Calculated properties

LaScPt2Sn2 (P-3m1) | r2SCAN | La-site V_zz: -3.46 ×10²¹ V/m² | (V_xx − V_yy)/V_zz at the La site: 0.00 | La quadrupolar coupling magnitude: 17.2 MHz | position of the highest-frequency peak in the lanthanum NQR spectrum: 3.69 MHz | Sc-site V_zz: 2.15 ×10²¹ V/m² | (V_xx − V_yy)/V_zz at the Sc site: 0.00
Y2MnPt9 (P4/mmm) | r2SCAN | Mn local moment: 4.16 μ_B
CaMg2Ge2 (P4/nmm) | r2SCAN | 450 nm reflectance: 54 % | 550 nm reflectance: 44 % | 633 nm reflectance: 36 % | 650 nm reflectance: 35 %
Cu(C4H4N2)(SCN) (P21) | r2SCAN+rVV10 | linear pressure coefficient of E_g: -33.0 meV/GPa | calculated volume deformation potential of the band gap a_V: 0.61 eV | calculated rate of change of the minimum vertical gap with the natural logarithm of volume: 0.63 eV | modulus of hydrostatic compression: 18.6 GPa